First-principles data

iridium diboride(100) slab in Pmmn, 7.8 Å slab by r2SCAN => work function 5.24 eV
Cu8In in I4/mmm, (100) surface, 7.8 Å film by LDA => work function 4.55 eV